First-principles data

low-density a-InGaZnO4 (ρ = 5.53 g/cm³), Ga atom (with a share of the trapped electrons; neighbours O at 1.86, 1.86 and 1.93 Å; nearest metal In at 2.65 Å; 1.8 Å from the defect) at an O vacancy (charge 0; the missing O was bonded to 2 In and 1 Ga; nearest metals Ga at 1.8 Å, In at 1.8 Å, In at 2.7 Å, Ga at 2.9 Å and Zn at 3.3 Å)
functional: r2SCAN ΔSCF
remark: not checked against measurements; a learned potential made the glass
Ga 2p chemical shift in binding energy, referenced to the average of all Ga sites in the defect-free film: -0.68 eV

beta-Ga2O3, nearest-neighbor C_O–H_i pair, charge +3, on the O site with 3 Ga at 1.84 to 1.94 Å, atom: Ga with 3 O at 1.83 to 1.89 Å and 1 C at 2.00 Å, 2.0 Å from the defect
functional: PBEsol ΔSCF on r2SCAN geometries
remark: such values missed their lab check, which had only other elements
Ga 2p core-level shift relative to the same site in the perfect crystal: 0.68 eV
Ga 2p core-level shift with respect to the site-averaged pristine bulk value: 0.75 eV

amorphous In-Ga mixed oxide with a molar In-to-Ga ratio of 1:1, Ga atom (neighbours O at 1.82, 1.85 and 1.86 Å; H at 1.60 Å; nearest metal Ga at 3.05 Å; 1.6 Å from the defect) at interstitial H (charge -1; as H on metal; nearest metals Ga at 1.6 Å, In at 1.9 Å, Ga at 2.7 Å, In at 2.9 Å and Ga at 3.0 Å)
functional: r2SCAN ΔSCF
remark: not checked against measurements; a learned potential made the glass; usually not the lowest form at this charge; without the cell's charged background, about 0.2 eV higher per unit of positive charge
Ga 2p chemical shift in binding energy, referenced to the average of all Ga sites in the defect-free film: -0.15 eV

amorphous In-Ga mixed oxide with a molar In-to-Ga ratio of 3:1, Ga atom (neighbours O at 1.88, 1.92, 1.94 and 2.11 Å; H at 1.67 Å; nearest metal In at 3.00 Å; 1.67 Å from the defect) at an O vacancy holding one H (charge -1; as H on metal; the missing O was bonded to 3 In and 1 Ga; nearest metals In at 2.0 Å, Ga at 2.1 Å, In at 2.5 Å, In at 3.3 Å and In at 3.6 Å)
functional: r2SCAN ΔSCF
remark: not checked against measurements; a learned potential made the glass; it may ionize in a larger cell; metals trap two of the electrons, and in HSE06 such forms are almost never as stable as charge +1; includes a lasting rearrangement of the glass; without the cell's charged background, about 0.2 eV higher per unit of positive charge
Ga 2p chemical shift in binding energy, referenced to the average of all Ga sites in the defect-free film: 0.16 eV

bilayer of a-SiO2 on top of a-InGaZnO4, Ga atom (bonded to 4 O at 1.81 to 1.93 Å; 3.2 Å from the defect's centre; 3.6 Å into the amorphous InGaZnO4 from the interface) at an O vacancy (charge +2; 1.3 Å into the amorphous InGaZnO4 from the interface) in a stack
functional: PBEsol ΔSCF on HSE06 geometries
remark: atoms' shifts narrowly missed their lab check; one small model of the interface; includes a wider rearrangement of the stack; atoms move off their sites
Ga 2p binding energy shift with respect to the same atom without the defect: 0.53 eV
Ga 2p binding-energy shift excluding final-state screening, vs. the same atom with no defect: 0.58 eV
final-state relaxation contribution to the Ga 2p BE shift vs. the same atom with no defect: -0.05 eV

amorphous multicomponent oxide with In, Ga and Zn cations in a mole ratio of 2:1:2, Ga atom (neighbours O at 1.78, 1.84, 1.85 and 1.86 Å; nearest metal Zn at 2.81 Å), defect-free, quenched sample 4
functional: HSE06 ΔSCF on r2SCAN geometries
remark: not checked against measurements; a learned potential made the glass
Ga 2p chemical shift in binding energy, referenced to the average of all Ga sites in the defect-free film: -0.23 eV

amorphous multicomponent oxide with In, Ga and Zn cations in a mole ratio of 1:4:1, Ga atom (neighbours O at 1.84, 1.85 and 1.85 Å; H at 1.54 Å; nearest metal Zn at 2.90 Å; 1.54 Å from the defect) at an O vacancy holding one H (charge -1; as H on metal; the missing O was bonded to 1 In and 2 Ga; nearest metals Ga at 1.5 Å, In at 1.6 Å, Ga at 2.3 Å, Ga at 3.3 Å and Zn at 3.6 Å)
functional: HSE06 ΔSCF on r2SCAN geometries
remark: not checked against measurements; a learned potential made the glass; metals trap two of the electrons, and in HSE06 such forms are almost never as stable as charge +1; without the cell's charged background, about 0.2 eV higher per unit of positive charge
Ga 2p chemical shift in binding energy, referenced to the average of all Ga sites in the defect-free film: -0.37 eV

fully strained Al0.25Ga0.75N epilayer on GaN(0001), Ga atom (bonded to 4 N at 1.89 to 2.33 Å and 1 H at 1.94 Å; bonded to the added H; 1.7 Å into the Al0.25Ga0.75N from the interface at the N face (000-1) of GaN) at interstitial H (charge +1; 0.2 Å into the GaN from the interface at the N face (000-1) of GaN) in a stack
functional: HSE06 ΔSCF
remark: atoms' shifts narrowly missed their lab check; one small model of the interface; the alloy is an ordered stand-in
Ga 2p binding energy shift with respect to the same atom without the defect: 1.15 eV